Computed values

amorphous In2O3, In atom (bonded to 6 O; 2.57 Å from the defect) at interstitial H (charge +1; as a hydroxyl; nearest metals In at 2.5 Å, In at 2.6 Å, In at 2.9 Å, In at 3.1 Å and In at 3.3 Å) by HSE06 on r²SCAN geometries (remark: such values missed their lab check, which had only other elements; a learned potential made the glass; the structure isn't a minimum in HSE06) → quadrupole coupling C_Q of ¹¹⁵In -220 MHz